[HSE06] polar orthorhombic hafnia [Pca2_1], strontium–strontium defect pair (Sr_{Hf}–Sr_{Hf}), lowest-energy configuration for each charge state (remark: the supercell may bias an open shell's anisotropy; not checked against measurements): Fermi level above EV at which the stable charge state changes between -1 and -2, for a hydrostatic volume change of -1.5% = 1.188 eV, Fermi level above EV at which the stable charge state changes between -1 and -2, for a hydrostatic volume change of +1.5% = 1.122 eV, (-1/-2) charge transition level above the VBM at -2% biaxial strain in the (001) plane = 1.221 eV, (-1/-2) charge transition level above the VBM at +2% biaxial strain in the (001) plane = 1.070 eV, ε(-1/-2) − E_VBM under [100] uniaxial stress at -1% strain = 1.123 eV, ε(-1/-2) − E_VBM under [100] uniaxial stress at +1% strain = 1.180 eV
[r²SCAN+rVV10//rev-vdW-DF2] breakdown of AlH(CH3)2 already adsorbed on Al/Ru-terminated RuAl(110) into AlH(CH3)* and CH3* (remark: this method puts whole depositions too far uphill; the slab's lower magnetic state isn't used): reaction energy E_rxn, non-interacting separate adsorbates = -0.47 eV
[DD-RSH-CAM] cubic Sc2O3 [Ia-3], Pd on Sc's site, on the 8a site with 6 O neighbours at a mean 2.12 Å (remark: this charge state isn't settled): Pd–O nearest-neighbour bond length for charge +3 = 1.99 Å, displacement of Pd from the lattice site in charge state +3 = 0.02 Å
[rev-vdW-DF2] GaN(10-10) passivated with one NH2 group on every outermost Ga and one H atom on every outermost N, band of the scissor of NH2 bonded to Ga (2 modes per cell) at the reacting site after the step N-H* + HfCl4 → N-HfCl3* + HCl, simulation cell of 1.0 nm² (remark: not checked against measurements; the product may have lower forms): IR band intensity per simulation cell (electric field along the surface normal) = 5.6 km/mol
[transition-state theory with Eckart tunneling on r²SCAN-D4//ωB97X-D3(BJ)] gas-phase protolysis MoHCp2I + HI → MoCp2I2 + H2 (remark: the same calculation in ωB97M-V missed its lab check on rates): base-10 logarithm of the limiting high-pressure rate constant k∞ in cm³ molecule⁻¹ s⁻¹ at 100 °C = -26.4, base-10 logarithm of the limiting high-pressure rate constant k∞ in cm³ molecule⁻¹ s⁻¹ at 200 °C = -23.5, base-10 logarithm of the limiting high-pressure rate constant k∞ in cm³ molecule⁻¹ s⁻¹ at 300 °C = -21.6, base-10 logarithm of the limiting high-pressure rate constant k∞ in cm³ molecule⁻¹ s⁻¹ at 400 °C = -20.3
[ωB97X-D3(BJ)] product complex for the gas-phase ligand-exchange reaction RhH2Cl + SiH4 → RhH3 + SiH3Cl, total electron spin 0: entropy change from the isolated reactants at 298 K and 1 bar = -150.1 J/(mol K), d(Rh–Si) of the additional bond between the reactants = 2.27 Å, Mayer bond order (MBO) of the additional Rh–Si bond linking the reactants = 0.73, d(Rh–H) of the additional bond between the reactants = 1.89 Å, Mayer bond order (MBO) of the additional Rh–H bond linking the reactants = 0.26, q_Hirshfeld (first reactant fragment) = -0.10 e
[HSE06 on r²SCAN geometries] amorphous Ga-Zn oxide (Ga:Zn = 5:1), Ga atom (bonded to 5 O; to 4 O without the defect; 3.93 Å from the defect) at an O vacancy (charge +2; the missing O was bonded to 3 Ga; nearest metals Ga at 1.8 Å, Ga at 1.9 Å, Ga at 2.6 Å, Ga at 3.2 Å and Ga at 3.3 Å) (remark: such values missed their lab check; a learned potential made the glass; includes a lasting rearrangement of the glass): NQCC C_Q for Ga-71 = 26.1 MHz
[PBEsol ΔSCF on r²SCAN+rVV10 geometries] AlN(10-10) surface with every topmost Al capped by one OH and every topmost N by one H, Si atom (in Cl5Si2; bonded to 3 Cl and Si) of the adsorbed product of the step O-H* + Si2Cl6 → O-Si(SiCl3)Cl2* + HCl (SiCl3 = trichlorosilyl), θ = 1.08 nm⁻² (remark: not checked against measurements; the surface is metastable, as it has a lower form; the product may have lower forms): BE(Si 2p3/2) − BE(Si 2p3/2, Si bonded to 3 Cl and Si in Si2Cl6 gas) = -1.47 eV
[rev-vdW-DF2] elementary step SiH2Cl2* → SiHCl2* + H* on RuSi(110) (CsCl structure, Ru/Si termination) precovered with 7.2 Cl nm⁻², A = 0.97 nm² (remark: this method missed its lab check on clean surfaces' barriers; the layer rearranges into a higher form than its reference, and a lower one may exist; an adsorbed state may be short-lived; the surface itself rearranges): reverse barrier height, Eb,rev, from products at infinite separation on the surface = 0.34 eV
[harmonic transition-state theory on optB88-vdW//rev-vdW-DF2] dissociation of adsorbed cyclo[CH(CH3)CH2CH2CH2CH2] into adsorbed cyclo[C(CH3)CH2CH2CH2CH2] and adsorbed H on the Al-terminated D023 ZrAl3(110) slab (remark: the same calculation in rev-vdW-DF2 missed its lab check on barriers): log10(kf/s⁻¹) at 200 °C = -2.0, log10(kf/s⁻¹) at 300 °C = 0.5, log10(kf/s⁻¹) at 400 °C = 2.2, log10(k_rev/s⁻¹) at 300 °C, per site at unit coverages = 2.5, log₁₀ of the surface reaction probability per collision from the gas phase at 300 °C = -10.7
[optB86b-vdW on r²SCAN geometries] vanadium aluminum carbide [P6_3/mmc], chromium diffusing by the vacancy mechanism, replacing aluminum, with an aluminum-site vacancy as its partner (remark: not checked against measurements): solute–vacancy binding energy (positive = attractive) = -0.03 eV
[rev-vdW-DF2//r²SCAN+rVV10] (111) surface of CoSi2, terminated by a Si-Co-Si trilayer and initially bare, after adsorbing 16.4 S per square nanometre, reaction 1/2 S2(g) → S(surface), cell area 1.10 nm² (remark: not checked against measurements; a rebuilt layer, which a real surface needn't reach): average reaction energy from zero to this coverage = -1.60 eV, average ΔE of reaction over the coverage range from 12.8 per nm² to the present coverage = -1.38 eV